Q: What does r2SCAN shifted to the HSE06 gap give for Zn3V2TeO10 (P21/c)?
A: The direct absorption onset at α = 1 μm⁻¹ is 4.28 eV, the calculated energy difference ΔE (absorption onset minus band gap) is 0.01 eV, the direct absorption onset at α = 10 μm⁻¹ is 4.60 eV, the direct absorption coefficient at 589 nm is 0.00 per μm and the ideal PCE at 0.5 μm absorber thickness (direct transitions only) is 0.0 %.

Task: estimate the r2SCAN+rVV10 shifted to the HSE06 gap result for BiInBr6 (C2).
Answer: direct absorption onset at α = 1 μm⁻¹ 3.81 eV, calculated energy difference ΔE (absorption onset minus band gap) 0.30 eV, direct absorption onset at α = 10 μm⁻¹ 3.99 eV, direct absorption coefficient at 589 nm 0.00 per μm and ideal PCE at 0.5 μm absorber thickness (direct transitions only) 0.2 %

Q: What does r2SCAN+U shifted to the HSE06 gap give for Ruddlesden-Popper Fe$_{2}$La$_{2}$BaO$_{7}$?
A: The direct absorption onset at α = 1 μm⁻¹ is 3.91 eV, the calculated energy difference ΔE (absorption onset minus band gap) is 0.19 eV, the direct absorption onset at α = 10 μm⁻¹ is 4.04 eV, the direct absorption coefficient at 589 nm is 0.00 per μm and the ideal PCE at 0.5 μm absorber thickness (direct transitions only) is 0.1 %.

Task: estimate the r2SCAN+rVV10 shifted to the HSE06 gap result for Tb$_{2}$NdK$_{3}$S$_{6}$ (C2/m, monoclinic) (remark: 4f levels left out).
Answer: direct absorption onset at α = 1 μm⁻¹ 3.75 eV, calculated energy difference ΔE (absorption onset minus band gap) 0.58 eV, direct absorption onset at α = 10 μm⁻¹ 3.86 eV, direct absorption coefficient at 589 nm 0.00 per μm and ideal PCE at 0.5 μm absorber thickness (direct transitions only) 0.4 %

Task: estimate the r2SCAN shifted to the HSE06 gap + spin-orbit coupling result for gamma-BiB3O6 (P21/c).
Answer: direct absorption onset at α = 1 μm⁻¹ 4.59 eV, calculated energy difference ΔE (absorption onset minus band gap) 0.20 eV, direct absorption onset at α = 10 μm⁻¹ 4.91 eV, direct absorption coefficient at 589 nm 0.00 per μm and ideal PCE at 0.5 μm absorber thickness (direct transitions only) 0.0 %

Q: What does r2SCAN+U shifted to the HSE06 gap give for FeMgLi$_{2}$F$_{6}$ (P1, triclinic)?
A: The direct absorption onset at α = 1 μm⁻¹ is 7.94 eV, the calculated energy difference ΔE (absorption onset minus band gap) is 3.58 eV, the direct absorption onset at α = 10 μm⁻¹ is 8.68 eV, the direct absorption coefficient at 589 nm is 0.00 per μm and the ideal PCE at 0.5 μm absorber thickness (direct transitions only) is 0.0 %.

Q: What does r2SCAN shifted to the HSE06 gap give for Li$_{2}$BiCO$_{7}$P (P2$_{1}$, monoclinic)?
A: The direct absorption onset at α = 1 μm⁻¹ is 5.38 eV, the calculated energy difference ΔE (absorption onset minus band gap) is 0.14 eV, the direct absorption onset at α = 10 μm⁻¹ is 5.38 eV, the direct absorption coefficient at 589 nm is 0.00 per μm and the ideal PCE at 0.5 μm absorber thickness (direct transitions only) is 0.0 %.

Q: What does r2SCAN shifted to the HSE06 gap give for WLi$_{6}$N$_{4}$ (P4$_{2}$/nmc, tetragonal)?
A: The direct absorption onset at α = 1 μm⁻¹ is 4.61 eV, the calculated energy difference ΔE (absorption onset minus band gap) is 0.31 eV, the direct absorption onset at α = 10 μm⁻¹ is 4.72 eV, the direct absorption coefficient at 589 nm is 0.00 per μm and the ideal PCE at 0.5 μm absorber thickness (direct transitions only) is 0.0 %.

Q: What does r2SCAN+rVV10 shifted to the HSE06 gap give for RbN$_{2}$H$_{6}$I (C2/c, monoclinic)?
A: The direct absorption onset at α = 1 μm⁻¹ is 4.84 eV, the calculated energy difference ΔE (absorption onset minus band gap) is 0.07 eV, the direct absorption onset at α = 10 μm⁻¹ is 5.60 eV, the direct absorption coefficient at 589 nm is 0.00 per μm and the ideal PCE at 0.5 μm absorber thickness (direct transitions only) is 0.0 %.

Task: estimate the r2SCAN+rVV10 shifted to the HSE06 gap result for MgCs$_{2}$Br$_{3}$Cl (Immm, orthorhombic).
Answer: direct absorption onset at α = 1 μm⁻¹ 5.51 eV, calculated energy difference ΔE (absorption onset minus band gap) 0.17 eV, direct absorption onset at α = 10 μm⁻¹ 6.45 eV, direct absorption coefficient at 589 nm 0.00 per μm and ideal PCE at 0.5 μm absorber thickness (direct transitions only) 0.0 %

Task: estimate the r2SCAN shifted to the HSE06 gap result for VYO$_{4}$ (Cmcm, orthorhombic).
Answer: direct absorption onset at α = 1 μm⁻¹ 4.91 eV, calculated energy difference ΔE (absorption onset minus band gap) 0.03 eV, direct absorption onset at α = 10 μm⁻¹ 5.43 eV, direct absorption coefficient at 589 nm 0.00 per μm and ideal PCE at 0.5 μm absorber thickness (direct transitions only) 0.0 %

Task: estimate the r2SCAN shifted to the HSE06 gap result for LiNa$_{5}$Cl$_{6}$ (C2/m, monoclinic).
Answer: direct absorption onset at α = 1 μm⁻¹ 6.68 eV, calculated energy difference ΔE (absorption onset minus band gap) 0.01 eV, direct absorption onset at α = 10 μm⁻¹ 7.29 eV, direct absorption coefficient at 589 nm 0.00 per μm and ideal PCE at 0.5 μm absorber thickness (direct transitions only) 0.0 %

Q: What does r2SCAN+U shifted to the HSE06 gap give for MnTbO$_{4}$ (I4$_{1}$/amd, tetragonal) (remark: 4f levels left out)?
A: The direct absorption onset at α = 1 μm⁻¹ is 3.34 eV, the calculated energy difference ΔE (absorption onset minus band gap) is 0.21 eV, the direct absorption onset at α = 10 μm⁻¹ is 3.41 eV, the direct absorption coefficient at 589 nm is 0.00 per μm and the ideal PCE at 0.5 μm absorber thickness (direct transitions only) is 1.9 %.

Q: What does r2SCAN shifted to the HSE06 gap give for AgMoO$_{6}$As (P2$_{1}$2$_{1}$2$_{1}$, orthorhombic)?
A: The direct absorption onset at α = 1 μm⁻¹ is 3.46 eV, the calculated energy difference ΔE (absorption onset minus band gap) is 0.09 eV, the direct absorption onset at α = 10 μm⁻¹ is 3.63 eV, the direct absorption coefficient at 589 nm is 0.00 per μm and the ideal PCE at 0.5 μm absorber thickness (direct transitions only) is 1.4 %.

Task: estimate the r2SCAN shifted to the HSE06 gap result for PtSrF$_{6}$ (P$\bar{3}$1c, trigonal).
Answer: direct absorption onset at α = 1 μm⁻¹ 5.13 eV, calculated energy difference ΔE (absorption onset minus band gap) 0.24 eV, direct absorption onset at α = 10 μm⁻¹ 7.40 eV, direct absorption coefficient at 589 nm 0.00 per μm and ideal PCE at 0.5 μm absorber thickness (direct transitions only) 0.0 %

Task: estimate the r2SCAN shifted to the HSE06 gap result for fluorcaphite (SrCa$_{4}$P$_{3}$O$_{12}$F).
Answer: direct absorption onset at α = 1 μm⁻¹ 8.23 eV, calculated energy difference ΔE (absorption onset minus band gap) 0.75 eV, direct absorption onset at α = 10 μm⁻¹ 8.55 eV, direct absorption coefficient at 589 nm 0.00 per μm and ideal PCE at 0.5 μm absorber thickness (direct transitions only) 0.0 %

Task: estimate the r2SCAN+rVV10 shifted to the HSE06 gap result for YSmK$_{2}$S$_{4}$ (P2/m, monoclinic) (remark: 4f levels left out).
Answer: direct absorption onset at α = 1 μm⁻¹ 3.76 eV, calculated energy difference ΔE (absorption onset minus band gap) 0.57 eV, direct absorption onset at α = 10 μm⁻¹ 3.90 eV, direct absorption coefficient at 589 nm 0.00 per μm and ideal PCE at 0.5 μm absorber thickness (direct transitions only) 0.5 %

Q: What does r2SCAN shifted to the HSE06 gap give for Ga$_{2}$Sr$_{4}$O$_{7}$ (P2$_{1}$/c, monoclinic)?
A: The direct absorption onset at α = 1 μm⁻¹ is 4.83 eV, the calculated energy difference ΔE (absorption onset minus band gap) is 0.04 eV, the direct absorption onset at α = 10 μm⁻¹ is 5.73 eV, the direct absorption coefficient at 589 nm is 0.00 per μm and the ideal PCE at 0.5 μm absorber thickness (direct transitions only) is 0.0 %.

Q: What does r2SCAN shifted to the HSE06 gap give for alpha-NaNH$_{2}$?
A: The direct absorption onset at α = 1 μm⁻¹ is 3.35 eV, the calculated energy difference ΔE (absorption onset minus band gap) is 0.03 eV, the direct absorption onset at α = 10 μm⁻¹ is 5.33 eV, the direct absorption coefficient at 589 nm is 0.00 per μm and the ideal PCE at 0.5 μm absorber thickness (direct transitions only) is 1.9 %.

Q: What does r2SCAN+rVV10 shifted to the HSE06 gap give for IrKCl$_{4}$ (C2/c, monoclinic)?
A: The direct absorption onset at α = 1 μm⁻¹ is 3.66 eV, the calculated energy difference ΔE (absorption onset minus band gap) is 0.09 eV, the direct absorption onset at α = 10 μm⁻¹ is 3.86 eV, the direct absorption coefficient at 589 nm is 0.00 per μm and the ideal PCE at 0.5 μm absorber thickness (direct transitions only) is 0.6 %.

Task: estimate the r2SCAN+rVV10 shifted to the HSE06 gap result for C11H18O3S2 (C2).
Answer: direct absorption onset at α = 1 μm⁻¹ 4.27 eV, calculated energy difference ΔE (absorption onset minus band gap) 0.08 eV, direct absorption onset at α = 10 μm⁻¹ 5.79 eV, direct absorption coefficient at 589 nm 0.00 per μm and ideal PCE at 0.5 μm absorber thickness (direct transitions only) 0.0 %

Q: What does r2SCAN shifted to the HSE06 gap give for WPaCsO$_{6}$ (Imma, orthorhombic)?
A: The direct absorption onset at α = 1 μm⁻¹ is 4.05 eV, the calculated energy difference ΔE (absorption onset minus band gap) is 0.66 eV, the direct absorption onset at α = 10 μm⁻¹ is 4.30 eV, the direct absorption coefficient at 589 nm is 0.00 per μm and the ideal PCE at 0.5 μm absorber thickness (direct transitions only) is 0.3 %.

Q: What does r2SCAN shifted to the HSE06 gap give for K$_{2}$PdS$_{2}$O$_{8}$ (P$\bar{1}$, triclinic)?
A: The direct absorption onset at α = 1 μm⁻¹ is 3.77 eV, the calculated energy difference ΔE (absorption onset minus band gap) is 0.05 eV, the direct absorption onset at α = 10 μm⁻¹ is 5.06 eV, the direct absorption coefficient at 589 nm is 0.00 per μm and the ideal PCE at 0.5 μm absorber thickness (direct transitions only) is 0.3 %.

Task: estimate the r2SCAN shifted to the HSE06 gap result for SnGa$_{2}$CaO$_{6}$ (R$\bar{3}$, rhombohedral).
Answer: direct absorption onset at α = 1 μm⁻¹ 5.23 eV, calculated energy difference ΔE (absorption onset minus band gap) 0.25 eV, direct absorption onset at α = 10 μm⁻¹ 5.77 eV, direct absorption coefficient at 589 nm 0.00 per μm and ideal PCE at 0.5 μm absorber thickness (direct transitions only) 0.0 %

Q: What does r2SCAN+rVV10 shifted to the HSE06 gap give for Ca5Se4S (Immm)?
A: The direct absorption onset at α = 1 μm⁻¹ is 3.93 eV, the calculated energy difference ΔE (absorption onset minus band gap) is 0.94 eV, the direct absorption onset at α = 10 μm⁻¹ is 4.05 eV, the direct absorption coefficient at 589 nm is 0.00 per μm and the ideal PCE at 0.5 μm absorber thickness (direct transitions only) is 0.1 %.

Q: What does r2SCAN shifted to the HSE06 gap give for NpNaRbF$_{6}$ (P$\bar{3}$1c, trigonal)?
A: The direct absorption onset at α = 1 μm⁻¹ is 7.76 eV, the calculated energy difference ΔE (absorption onset minus band gap) is 3.54 eV, the direct absorption onset at α = 10 μm⁻¹ is 8.07 eV, the direct absorption coefficient at 589 nm is 0.00 per μm and the ideal PCE at 0.5 μm absorber thickness (direct transitions only) is 0.0 %.

Q: What does r2SCAN shifted to the HSE06 gap give for SnK$_{2}$As$_{2}$O$_{6}$ (P$\bar{3}$m1, trigonal)?
A: The direct absorption onset at α = 1 μm⁻¹ is 4.72 eV, the calculated energy difference ΔE (absorption onset minus band gap) is 0.55 eV, the direct absorption onset at α = 10 μm⁻¹ is 5.39 eV, the direct absorption coefficient at 589 nm is 0.00 per μm and the ideal PCE at 0.5 μm absorber thickness (direct transitions only) is 0.0 %.

Q: What does r2SCAN shifted to the HSE06 gap + spin-orbit coupling give for BiAgSrF$_{6}$ (P4$_{2}$nm, tetragonal)?
A: The direct absorption onset at α = 1 μm⁻¹ is 4.61 eV, the calculated energy difference ΔE (absorption onset minus band gap) is 0.10 eV, the direct absorption onset at α = 10 μm⁻¹ is 4.79 eV, the direct absorption coefficient at 589 nm is 0.00 per μm and the ideal PCE at 0.5 μm absorber thickness (direct transitions only) is 0.0 %.

Task: estimate the r2SCAN+U shifted to the HSE06 gap result for Sr3Mn2O8 (R-3m).
Answer: direct absorption onset at α = 1 μm⁻¹ 3.64 eV, calculated energy difference ΔE (absorption onset minus band gap) 0.01 eV, direct absorption onset at α = 10 μm⁻¹ 3.76 eV, direct absorption coefficient at 589 nm 0.00 per μm and ideal PCE at 0.5 μm absorber thickness (direct transitions only) 0.7 %

Task: estimate the r2SCAN shifted to the HSE06 gap result for BaInF5 (Immm).
Answer: direct absorption onset at α = 1 μm⁻¹ 7.82 eV, calculated energy difference ΔE (absorption onset minus band gap) 0.63 eV, direct absorption onset at α = 10 μm⁻¹ 8.35 eV, direct absorption coefficient at 589 nm 0.00 per μm and ideal PCE at 0.5 μm absorber thickness (direct transitions only) 0.0 %

Task: estimate the r2SCAN shifted to the HSE06 gap result for RaMg2(AsO4)2 (R-3).
Answer: direct absorption onset at α = 1 μm⁻¹ 6.25 eV, calculated energy difference ΔE (absorption onset minus band gap) 0.57 eV, direct absorption onset at α = 10 μm⁻¹ 6.62 eV, direct absorption coefficient at 589 nm 0.00 per μm and ideal PCE at 0.5 μm absorber thickness (direct transitions only) 0.0 %

Q: What does r2SCAN shifted to the HSE06 gap give for Zr$_{3}$Tm$_{4}$O$_{12}$ (P$\bar{1}$, triclinic) (remark: 4f levels left out)?
A: The direct absorption onset at α = 1 μm⁻¹ is 6.03 eV, the calculated energy difference ΔE (absorption onset minus band gap) is 0.18 eV, the direct absorption onset at α = 10 μm⁻¹ is 6.34 eV, the direct absorption coefficient at 589 nm is 0.00 per μm and the ideal PCE at 0.5 μm absorber thickness (direct transitions only) is 0.0 %.